Calculated properties

r²SCAN + spin-orbit coupling gives YZrO3 (C2) a r2SCAN gap with the coupling of 0.69 eV.

r²SCAN + spin-orbit coupling gives CsNa2NpO5 (Immm) a r2SCAN gap with the coupling of 0.87 eV.

r²SCAN + spin-orbit coupling predicts that Sc2SeO6 (P321) has a r2SCAN gap with the coupling of 2.96 eV.

r²SCAN + spin-orbit coupling predicts that yttrium oxyborate (Cmc2_1) has a r2SCAN gap with the coupling of 4.97 eV.